First-principles data

Be-doped Al0.67Sc0.33N in the planar-constrained layered hexagonal phase (6.25% cation substitution, compensating vacancies at 2.08% of N sites) (fully relaxed, single Al29Sc16Be3N47 SQS) was studied in HSE06 on r2SCAN+rVV10 geometries (remark: not checked against measurements), where its energy relative to the wurtzite phase equals 92.2 meV per formula unit.

MoO2Cl2 adsorbed on a full inhibitor layer of pivalic acid (bound by tBuCOOH + OH* → C5H9O2* + H2O; 2.8 per nm²) on amorphous SiO2 with 4.1 OH per nm² (1.45 nm² cell) was studied in r2SCAN+rVV10 (remark: one patch of a glass that a learned potential made; the slab has a lower form), where its minimum interatomic distance between Mo of the adsorbed molecule and O of the inhibitor layer equals 2.28 Å, its z-position of the precursor Mo relative to the top heavy atom of the undisturbed layer equals -1.1 Å and its Bader net charge of the adsorbate equals -0.05 e.

C2H2 adsorbed on Si-terminated C54-TiSi2(111) was studied in rev-vdW-DF2 (remark: this method missed its lab check on binding energies), where its free energy of adsorption with harmonic vibrational contributions at 200 °C and 10 Pa equals -1.18 eV, its free energy of adsorption with harmonic vibrational contributions at 300 °C and 10 Pa equals -0.92 eV and its free energy of adsorption with harmonic vibrational contributions at 400 °C and 10 Pa equals -0.66 eV.

V_N-V_B in boron nitride (#216) (charge -1, spin 1/2, about Cs symmetry, nucleus: N with 3 B at 1.47 to 1.49 Å, 2.74 Å from the atom with the most spin, mean of 2 alike) was studied in HSE06, where its ¹⁴N HFC principal value A_ii (lowest in magnitude) equals 7.40 MHz, its ¹⁴N A-tensor eigenvalue of intermediate magnitude equals 7.47 MHz, its largest-magnitude principal value of the ¹⁴N hyperfine tensor equals 23.3 MHz and its core-polarization contribution to the ¹⁴N isotropic hyperfine coupling constant equals -4.96 MHz.

non-polar orthorhombic (Pbcn) HfO2 with Sn on 25% of the cation sites (stress-free, one quasi-random Hf24Sn8O64 cell) was studied in r2SCAN+rVV10 (remark: not checked against measurements), where its shortest pseudocubic lattice parameter equals 4.872 Å, its median of the three pseudocubic lattice parameters equals 5.203 Å and its max(a_pc, b_pc, c_pc) equals 5.709 Å.

Cl_i in wurtzite cadmium selenide was studied in DD-RSH-CAM (remark: a lower state may be missing; spin-orbit coupling matters here, and is left out; a charge may not be stable; the guest may have taken a host atom's site; this method missed its lab check), where its (2+/+) CTL above the VBM equals 0.29 eV and its (2+/+) CTL below the CBM equals 1.81 eV.

Within ωB97M-V/C-PCM//B3LYP-D4, the reaction in water in which Br2 oxidizes the Si–H bond of SiH(SiH3)2–H (a molecular model of silicon) (oxidation in a single elementary step, 1 molar etchant, 3 more waters included explicitly) (remark: this method missed its lab check; rough, as its top isn't a saddle) is found to have an activation free energy at 25 °C (largest rise from the reactants or any earlier minimum) of 47.9 kJ mol⁻¹ and a log10 k (Eyring, per bond, k in s⁻¹, 25 °C, 1 M etchant) of 4.4.

gaseous Al(SiH3)Cl (name: chloro(silyl)aluminium) was studied in PBE0-D3(BJ)//ωB97X-D3(BJ) (remark: not checked against measurements), where its first vertical ionization energy equals 7.71 eV, its adiabatic IP equals 6.89 eV, its vertical electron affinity EA_v equals 1.30 eV, its AEA equals 1.78 eV and its first VDE of the corresponding monoanion equals 2.12 eV.